{"formula": "SiH2/fluorinated m-HfO2(-111) (18.3 F nm⁻²)", "case": "coverage 0.76 per nm², intact", "xc": "r2SCAN+rVV10", "remark": "the surface is metastable, as it has a lower form; a bond of the surface opens", "shortest Si-F bond length between adsorbate and surface [Å]": 1.62, "largest Δd(Si-H) on adsorption [Å]": -0.064}
{"formula": "Si (Fd-3m) doped with 1.56 at.% substitutional Ga (7.7×10²⁰ cm⁻³)", "case": "periodic array of neutral dopants, at the undoped r2SCAN lattice, no spin-orbit coupling", "xc": "HSE06 on r2SCAN geometries", "remark": "not checked against measurements", "doping-induced valence band edge shift (aligned at the host cores) [eV]": 0.155, "spectral weight retained by the valence band edge [%]": 94, "percentage contribution of gallium to the valence band maximum (VBM) [%]": 5.5, "doping-induced conduction band edge shift (aligned at the host cores) [eV]": 0.057, "unfolded spectral weight of the conduction band minimum [%]": 99, "fraction of the conduction band edge state on gallium [%]": 1.4}
{"formula": "amorphous oxide with a metal composition of In:Ga:Zn = 4:1:1", "case": "O atom (bonded to 3 In; 3.14 Å from the defect) at an O vacancy holding two H (charge +2; as one H on metal and a hydroxyl; the missing O was bonded to 3 In and 1 Ga; nearest metals In at 2.2 Å, In at 2.2 Å, In at 2.3 Å, Ga at 2.4 Å and In at 3.1 Å)", "xc": "r2SCAN", "remark": "such values missed their lab check; a learned potential made the glass", "nuclear quadrupole coupling constant C_Q of ¹⁷O [MHz]": 5.45, "quadrupolar asymmetry parameter η_Q": 0.39}
{"formula": "clean p(2×2)-reconstructed Si(100) surface with asymmetric (buckled) dimers after uptake of 1.7 HF/nm²", "case": "1.18 nm² cell", "xc": "r2SCAN+rVV10", "remark": "this method missed its lab check on level shifts", "highest occupied energy level of the slab with respect to vacuum [eV]": -5.53, "conduction band minimum of the slab relative to vacuum [eV]": -4.81}
{"formula": "SiO2/relaxed Si0.25Ge0.75(001)", "case": "mean line of the regular Si atoms inside the Si0.25Ge0.75 in a stack", "xc": "PBEsol on HSE06 geometries", "remark": "one small model of the interface; the alloy is an ordered stand-in; the frozen core made Si's shifts 12% too large in test molecules", "standard deviation of the initial-state Si 2p core-level shift across atoms [eV]": 0.06}
{"formula": "a 6-atom Ir cluster on graphene", "case": "unreacted with the surface", "xc": "PBEsol", "remark": "the same calculation in r2SCAN+rVV10 missed its lab check; the program warned about an electronic state", "energy of the heaped or upright form less the flat-lying form [eV]": -1.22}
{"formula": "the reaction CH2OH* → CH2* + OH* on Sc/Si-terminated ScSi(010) (axes c < a < b)", "xc": "r2SCAN+rVV10//rev-vdW-DF2", "remark": "the same calculation in rev-vdW-DF2 missed its lab check", "activation energy from the adsorbed reactant [eV]": 0.70}
{"formula": "clean W(110)", "case": "reaction MoO2Cl2 → MoCl* + O* + O* + Cl* (in which further bonds part too), 1.13 nm² cell", "xc": "r2SCAN+rVV10", "remark": "this method missed its lab check on barriers; a higher saddle may lie on the way; a lower path may exist; other bonds change too; the adsorbed molecule has a nearly broken bond", "reaction barrier from the adsorbed state [eV]": 0.13}